Computed values

[r²SCAN+rVV10] (01-12)-oriented rhombohedral MgHf(BO₃)₂ surface (space group R-3): IP = 8.10 eV
[r²SCAN+rVV10] (102)-oriented orthorhombic Sr₃SnS₄ surface (space group Pmmm): IP = 3.69 eV
[DFT (r2SCAN)] (010)-oriented monoclinic PdHf₇O₁₆ surface (space group Cc): IP = 7.33 eV
[r²SCAN+rVV10] (10-14)-oriented rhombohedral KScTe₂ surface (space group R-3m): IP = 4.61 eV
[DFT (r2SCAN)] LuCuHfS4 (space group P4122), (110) surface: IP = 5.27 eV
[DFT (r2SCAN)] (010)-oriented monoclinic SrLaMgTaO₆ surface (space group Pc): IP = 6.00 eV
[r²SCAN+U+rVV10] (001)-oriented tetragonal NaNi₂CoO₆ surface (space group I4₁/amd), no spin: IP = 6.96 eV
[DFT (r2SCAN)] (001)-oriented tetragonal NaHg₂InS₄ surface (space group I-42m): IP = 6.32 eV
[r²SCAN+rVV10] (100)-oriented cubic actinium mononitride surface (space group Fm-3m): IP = 2.66 eV
[DFT (r2SCAN)] (100)-oriented orthorhombic YAsS surface (space group Pnma): IP = 5.34 eV
[DFT (r2SCAN)] (110)-oriented orthorhombic Mg₂TeO₅ surface (space group Cmcm): IP = 7.09 eV
[DFT (r2SCAN)] (0001)-oriented trigonal Be₃AlN₃ surface (space group P-31m): IP = 4.59 eV